{"formula": "Heusler Co2FeSn", "xc": "r2SCAN", "states at the Fermi level per eV per atom of its element (Co 3d)": 0.097, "states at the Fermi level per eV per atom of its element (Fe 3d)": 0.044, "states at the Fermi level per eV per atom of its element (Sn 5s)": 0.029, "states at the Fermi level per eV per atom of its element (Sn 5p)": 0.20}